First-principles data

1. Cu2Na2NpTe4 (P-1), 237Np Mössbauer resonance: r2SCAN+rVV10 Np isomer shift δ (vs. NpAl2) 8 mm/s